{"formula": "TiFeIrGa", "sg": "F-43m", "xc": "GGA-PBEsol", "calculated energy band gap [eV]": 0.0}
{"formula": "HfCo4Zn", "sg": "F-43m", "xc": "HSE", "calculated energy band gap [eV]": 0.0}